DFT results

Bi4CoFe3O8(AsO4)4 (No. 2); r²SCAN+U; mean net atomic charge of Bi from Bader analysis: 2.24 e; mean net atomic charge of Co from Bader analysis: 1.73 e; mean net atomic charge of Fe from Bader analysis: 1.97 e; mean net atomic charge of As from Bader analysis: 2.84 e; mean net atomic charge of O from Bader analysis: -1.16 e